| Compound | Symmetry | System | Theory | Remark | Result |
|---|---|---|---|---|---|
| LiFe6Ge4 | R-3m | (0001) surface, 19.1 Å film | PBEsol | - | electronic density of states near the Fermi level (within about 0.2 eV) 0.814 states/eV per atom; largest on-site spin moment 2.005 μB |
| Li4Cd2SiGeO8 | Pm | - | LDA | - | cell volume per atom 10.9 Å^3/atom |
| Ti4CoAlN2 (11-20) surface | P-6m2 | 4.4 Å film | PBEsol | - | surface formation energy 2.44 J m⁻² |
| SnGe3Si2N8 | Pm | neutral missing nitrogen atom (site 4 of 8), 28-atom cell, from the pure elements | PET-OMat-S (machine-learned potential) | - | formation enthalpy 1.36 eV |
| C14 TaCo2 (10-10) surface | P63/mmc | 8.1 Å film | r2SCAN | - | surface formation energy 3.01 J m⁻² |
| ordered W0.5Mo0.5Te2 | P-6m2 | neutral molybdenum antisite on the tungsten site, under -1.5% of biaxial strain in the (0001) plane, 24-atom cell, from the pure elements | rev-vdW-DF2 | - | formation enthalpy -0.62 eV |
| ScZnInO4 | R3m | Ga substituting for Zn, 1 in 4 | HSE06 | doubtful | total spin magnetic moment of the cell 0.249 μB; largest on-site spin moment 0.031 μB |
| anatase-type IrO2 (110) surface | - | 6.8 Å film | LDA | - | electronic density of states near the Fermi level (within about 0.2 eV) 0.705 states/eV per atom |
| TiSi4C5 | R3m | neutral C vacancy (site 4 of 5), 40-atom cell | r2SCAN | - | average outward displacement of the defect's nearest neighbors -0.081 Å; largest displacement magnitude among host-lattice atoms 0.093 Å |
| Cd4ZnS3Se2 (100) surface | Imm2 | 6.2 Å film | r2SCAN | - | conduction band minimum below the vacuum level 3.86 eV |
| CoPAs2Cl2 | C2 | - | rev-vdW-DF2 | - | average spacing between adjacent layers 6.193 Å |
| TiSeTe | P3m1 | sheet, 2 layers | PBE+rVV10L | - | electronic density of states near the Fermi level (within about 0.2 eV) 0.430 states/eV per atom |